Task: estimate the DD-RSH-CAM with spin-orbit coupling result for BeGeO3 (space group Aem2).
Answer: offset of the lowest direct gap above the band gap calculated with DD-RSH-CAM 0.05 eV

Q: What does DD-RSH-CAM with spin-orbit coupling give for monoclinic TaSiN3 (space group C2/m)?
A: The offset of the lowest direct gap above the band gap calculated with DD-RSH-CAM is 0.48 eV.

Q: What does DD-RSH-CAM with spin-orbit coupling give for Rb3Ca2VMo2O12 (space group C2/c)?
A: The offset of the lowest direct gap above the band gap calculated with DD-RSH-CAM is 0.04 eV.

Task: estimate the DD-RSH-CAM with spin-orbit coupling result for trigonal HgGe4Te5 (space group P3m1).
Answer: offset of the lowest direct gap above the band gap calculated with DD-RSH-CAM 0.29 eV

Q: What does DD-RSH-CAM with spin-orbit coupling give for monoclinic NaCdBS3 (space group Cc)?
A: The offset of the lowest direct gap above the band gap calculated with DD-RSH-CAM is 0.28 eV.

Task: estimate the DD-RSH-CAM with spin-orbit coupling result for tetragonal SnGeSi2 (space group I-42d).
Answer: offset of the lowest direct gap above the band gap calculated with DD-RSH-CAM 0.15 eV

Task: estimate the DD-RSH-CAM with spin-orbit coupling result for triclinic Bi4As4O11S (space group P1).
Answer: offset of the lowest direct gap above the band gap calculated with DD-RSH-CAM 0.05 eV

Task: estimate the DD-RSH-CAM with spin-orbit coupling result for cubic bismuth oxide (Bi2O3) (space group Fd-3m).
Answer: offset of the lowest direct gap above the band gap calculated with DD-RSH-CAM 0.12 eV

Q: What does DD-RSH-CAM with spin-orbit coupling give for VTcTe (space group F-43m)?
A: The offset of the lowest direct gap above the band gap calculated with DD-RSH-CAM is 0.61 eV.

Task: estimate the DD-RSH-CAM with spin-orbit coupling result for rhombohedral InSiSe3 (space group R-3).
Answer: offset of the lowest direct gap above the band gap calculated with DD-RSH-CAM 0.34 eV

Q: What does DD-RSH-CAM with spin-orbit coupling give for tetragonal copper beryllium aluminum telluride (CuBe2AlTe4) (space group I-4)?
A: The offset of the lowest direct gap above the band gap calculated with DD-RSH-CAM is 0.02 eV.

Task: estimate the DD-RSH-CAM with spin-orbit coupling result for rhombohedral HgAsP (space group R3m).
Answer: offset of the lowest direct gap above the band gap calculated with DD-RSH-CAM 0.65 eV